Computed values

| compound | symmetry | system | functional | remark | exothermicity of H2 uptake (RPA) [eV per molecule] |
|---|---|---|---|---|---|
| Sc2SbAs | R-3m | reaction: uptake_H2 | the RPA on a reaction (on r²SCAN's orbitals) | - | 0.03 |
| Sc2GeTe | R-3m | reaction: uptake_H2 | the RPA on a reaction (on r²SCAN's orbitals, with some energies from r²SCAN) | with the correction of another form of a product | 0.42 |